Ba4Mg3In in P4/mmm | r²SCAN | distance between the nearest barium and indium atoms: 3.68 Å | distance between the nearest barium and magnesium atoms: 3.77 Å
ZnInAlTe4 in I-4 | r2SCAN+rVV10 | modulus of elasticity in shear: 19.7 GPa | E: 49.6 GPa | lateral contraction ratio ν: 0.26 | calculated density: 5.35 g/cm^3 | bulk modulus under hydrostatic loading: 34.8 GPa | universal anisotropy factor AU: 0.86
NaEuTiNbO6F in Imma | r²SCAN | Nv at 300 K: 1e+20 cm^-3 | energy separation to the next valence band of the same spin: 0.00 eV | energy separation between the spin-up and spin-down valence-band maxima: 0.05 eV
johachidolite (CaAlB3O7) | r²SCAN | abs(CQ) for Al: 12.4 MHz | highest ν_NQR(Al): 3.56 MHz
Ti4SnP2S in P-6m2 | r²SCAN | color coordinate L*: 75 | colour parameter a*: 1 | CIELAB b*: 4 | CIELAB chroma C*: 5
MgMn2RuC in P4/mmm | r²SCAN | R(450 nm): 49 % | R(550 nm): 48 % | R(633 nm): 47 % | R(650 nm): 48 %
RbK3P2O7 in C2221 | r²SCAN | conduction-band effective mass along c: 0.56 m_0 | electron mass parallel to the b-axis: 0.58 m_0 | electron mass parallel to the a-axis: 0.60 m_0
TiP2S6 in Fdd2 | r²SCAN | average Ti Bader charge: 1.88 e | average P Bader charge: 1.36 e | average S Bader charge: -0.77 e
Be2Am2GeO7 in P-421m | r²SCAN | Ge 4p orbital occupancy per atom: 1.0 | centroid of the occupied Ge 4p PDOS (E_VBM = 0): -6.32 eV | O 2p orbital occupancy per atom: 4.9 | centroid of the occupied O 2p PDOS (E_VBM = 0): -4.21 eV
TiNbTe4 in P2/m | r2SCAN+rVV10 | ρ × λ (worst axis): 158 ×10⁻¹⁶ Ω m²
CaCu6Al5 in Fddd | r²SCAN | distance between the nearest copper and aluminum atoms: 2.48 Å | distance between nearest copper atoms: 2.50 Å | distance between the nearest calcium and copper atoms: 3.13 Å
Ni5Rh4 in I4/mmm | r²SCAN | ΔHf: 0.03 eV atom⁻¹
InCmS3 in Pmc21 | r²SCAN | m*_DOS (electrons): 1.3 m_0 | effective DOS Nc (T = 300 K): 3.9e+19 cm^-3 | energy distance to the next-lowest conduction band with the same spin orientation: 0.01 eV | effective hole mass: 1.9 m_0 | m*_DOS,h: 2.6 m_0 | Nv at 300 K: 1e+20 cm^-3
LaIrP in I41md | r²SCAN | zz component of the La electric-field-gradient tensor in its principal axis system: 2.72 ×10²¹ V/m² | quadrupole asymmetry parameter for lanthanum: 0.74 | abs(CQ) for La: 13.5 MHz | highest ν_NQR(La): 2.73 MHz | zz component of the P electric-field-gradient tensor in its principal axis system: -1.39 ×10²¹ V/m² | quadrupole asymmetry parameter for phosphorus: 0.14
La2YAl in P4/mmm | r²SCAN | elastic modulus c11: 76.5 GPa | elastic modulus c12: 14.6 GPa | elastic modulus c13: 29.6 GPa | elastic modulus c33: 77.9 GPa | elastic modulus c44: 38.0 GPa | elastic modulus c66: 29.6 GPa
Ca3MoN4 in Pnma | r²SCAN | Bader volume averaged over Ca sites: 12.2 Å³ | Bader volume averaged over Mo sites: 11.7 Å³ | Bader volume averaged over N sites: 16.6 Å³